First-principles data

Q: What does rev-vdW-DF2 give for surface decomposition of SiClI2* to SiClI* + I* on the Si termination of NbSi2(10-12)?
A: The Si-I distance in the transition state (breaking bond) is 3.27 Å, the magnitude of the transition state's imaginary frequency (rigid slab) is 47 cm-1, the net Bader charge on the adsorbate in the transition state is -0.52 e and the zero-point correction to the forward barrier is -0.01 eV.

Q: What does rev-vdW-DF2 give for surface decomposition of SiHI* to SiH* + I* on the Si termination of CoSi2(111)?
A: The Si-I distance in the transition state (breaking bond) is 3.41 Å, the magnitude of the transition state's imaginary frequency (rigid slab) is 97 cm-1, the net Bader charge on the adsorbate in the transition state is -0.07 e and the zero-point correction to the forward barrier is -0.03 eV.

Q: What does rev-vdW-DF2 give for the loss of one I atom from adsorbed SiClI3 to the Ni/Si-terminated NiSi(111) surface, leaving SiClI2* and I* (remark: the saddle is mainly another motion than the bond's breaking)?
A: The Si-I distance in the transition state (breaking bond) is 2.50 Å, the magnitude of the transition state's imaginary frequency (rigid slab) is 36 cm-1, the net Bader charge on the adsorbate in the transition state is -0.28 e and the zero-point correction to the forward barrier is -0.03 eV.

Task: estimate the rev-vdW-DF2 result for the elementary step SiBrI* → SiBr* + I* over the silicon-terminated (021) facet of C49-phase TiSi2 (axis convention a < c < b) (remark: the saddle has no imaginary mode on a rigid slab).
Answer: Si-I distance in the transition state (breaking bond) 3.21 Å, net Bader charge on the adsorbate in the transition state -0.46 e and zero-point correction to the forward barrier 0.00 eV

Q: What does rev-vdW-DF2 give for SiI2(CH3)2* dissociation to SiI(CH3)2* + I* at the (111) surface of copper?
A: The Si-I distance in the transition state (breaking bond) is 2.65 Å, the magnitude of the transition state's imaginary frequency (rigid slab) is 98 cm-1, the net Bader charge on the adsorbate in the transition state is -0.02 e and the zero-point correction to the forward barrier is -0.03 eV.

Task: estimate the rev-vdW-DF2 result for the reaction SiCl2I2* → SiCl2I* + I* on Si-terminated tetragonal MoSi2(112).
Answer: Si-I distance in the transition state (breaking bond) 3.44 Å, magnitude of the transition state's imaginary frequency (rigid slab) 32 cm-1, net Bader charge on the adsorbate in the transition state -0.90 e and zero-point correction to the forward barrier -0.01 eV

Task: estimate the rev-vdW-DF2 result for surface decomposition of SiI3CH2CHCH2* to SiI2CH2CHCH2* + I* on the Si termination of NiSi2(111).
Answer: Si-I distance in the transition state (breaking bond) 2.97 Å, magnitude of the transition state's imaginary frequency (rigid slab) 42 cm-1, net Bader charge on the adsorbate in the transition state -1.44 e and zero-point correction to the forward barrier -0.03 eV

Q: What does rev-vdW-DF2 give for the reaction SiIOC(CH3)(CHC(CH3)(O))* → SiOC(CH3)(CHC(CH3)(O))* + I* on Si-terminated IrSi(011) (axes b < a < c)?
A: The Si-I distance in the transition state (breaking bond) is 4.83 Å, the magnitude of the transition state's imaginary frequency (rigid slab) is 31 cm-1, the net Bader charge on the adsorbate in the transition state is -0.62 e and the zero-point correction to the forward barrier is -0.02 eV.

Q: What does rev-vdW-DF2 give for the surface step cyclo[CH(SiI2)CHCHCHCH]* → cyclo[CH(SiI)CHCHCHCH]* + I* on the Ru/Si-terminated CsCl-type RuSi(110) surface?
A: The Si-I distance in the transition state (breaking bond) is 2.87 Å, the magnitude of the transition state's imaginary frequency (rigid slab) is 26 cm-1, the net Bader charge on the adsorbate in the transition state is -0.24 e and the zero-point correction to the forward barrier is -0.01 eV.